First-principles data

The (010) surface of La2Zn2O5 (Pnma) (ending in half a plane of O over Zn, from the bulk band edges) was studied in HSE06, where its electron affinity equals 1.7 eV. Within r²SCAN+U, a (001)-oriented surface of tetragonal strontium manganese molybdenum oxide Sr2MnMoO6 (No. 87) (top layer MnMoO4, then O, from the bulk band edges) is found to have an electron affinity of 4.1 eV.